First-principles data

gaseous Sb(OH)(OiPr)2, name: hydroxodiisopropoxoantimony by ωB97M-V//ωB97X-D3(BJ) → Sb 5p character of the added electron's orbital in the geometry-optimised anion 75 %, O 2p character of the added electron's orbital in the geometry-optimised anion 21 %, RMS radius of the excess-electron orbital in the relaxed anion 1.9 Å